Computed values

Crystal  Space group  System  Method  Result
Rh5Zn  P4/mmm  (101) surface, 10.5 Å film  r2SCAN+D3(BJ)-ATM  mean density of states in a window of roughly ±0.2 eV centred on E_F 1.307 states/eV per atom
orthorhombic AuAg  Pmma, No. 51  -  r2SCAN+SOC  mean density of states in a window of roughly ±0.2 eV centred on E_F 0.255 states/eV per atom; average v_F 12.23 10⁵ m/s